Task: estimate the PET-OMAD-S (machine-learned potential) result for LaIn2N3 (space group P-3m1) (P3m1 order with 33% unlike pairs).
Answer: energy relative to the P-3m1 order with 33% unlike pairs 1.896 meV/atom